| Compound | Symmetry | Theory | Result |
|---|---|---|---|
| C14H8F16I2N2 | P-1 | r2SCAN+rVV10 | effective mass mn* for electrons 22° away from [011] 2.9 m₀; me* at 7° from a 9.8 m₀ |
| C22H34O4 | P-1 | r2SCAN+rVV10 | calculated smallest direct band-gap energy Eg,dir 4.75 eV |
| Ti2Mn2Ir2GaGe | P-4m2 | r2SCAN | λ at the reflectance dip 470 nm; reflectance at the local minimum of the reflection spectrum 45 % |
| NbCo2Zn | Fm-3m | r2SCAN | volume scaling exponent of the magnetic moment 1.70; bulk modulus 178 GPa |
| YIr2In5 | Immm | r2SCAN | Y-4d N(EF) per eV per Y atom 0.30; Ir-5d N(EF) per eV per Ir atom 0.40; In-5s N(EF) per eV per In atom 0.036; In-5p N(EF) per eV per In atom 0.26 |
| CaSc2I6 | P-1 | r2SCAN+rVV10 | magnitude of ms(Sc) with SOC 0.61 μB |
| Ra2Cu2O3 | C2/m | r2SCAN | Cu–O nearest-neighbor distance 1.76 angstrom; Ra–O nearest-neighbor distance 2.63 angstrom |
| CsCuInBr6 | P1 | r2SCAN+rVV10 shifted to the HSE06 gap | n at 589 nm along the indicatrix axis 29° from the crystallographic c axis 1.75; 589 nm refractive index along an indicatrix axis inclined at 34° to a 2.25; refractive index n at 29° from [010] (λ = 589 nm) 2.41 |
| In2IrO6 | P42/mnm | r2SCAN shifted to the HSE06 gap | calculated optical absorption onset relative to Eg 0.22 eV; lowest photon energy with direct absorption coefficient α_dir ≥ 10 μm⁻¹ 1.46 eV; direct contribution to the absorption coefficient at 589 nm 38 per μm; η_max of an ideal 0.5 μm thick solar cell (direct transitions only) 27.0 % |
| Th2(CN2)N2 | I4/mmm | r2SCAN shifted to the HSE06 gap | long-wavelength refractive index 2.34; ε∞ 5.49; refractive index at 589 nm 2.45; Δn (long-wavelength limit) 0.243; birefringence value (Δn) at λ = 589 nm 0.270; lowest photon energy with direct absorption coefficient α_dir ≥ 1 μm⁻¹ 2.88 eV |
| Zn7Mo6O24 | P-1 | r2SCAN+U | E_f -1.8 eV per atom |
| Y4GeTe3 | Cmmm | r2SCAN+rVV10 | E_f -1.5 eV per atom |